First-principles data

Formula	Case	Method	Remark	Energy of the transition state less that on the clean surface, both relative to the gas [eV]
reaction Ru(C6H6)(tmm)* → Ru(cyclo[CCHCHCHCHCH])(tmm)* + H* on Ru(0001) precovered with 3.1 tmm per nm²	1.59 nm² cell, tmm: trimethylenemethane	r²SCAN+rVV10//rev-vdW-DF2	the same calculation in rev-vdW-DF2 missed its lab check on clean surfaces' barriers; the barrier may be too high, as the path starts above the reactants' lowest state; it binds differently on the clean surface	2.37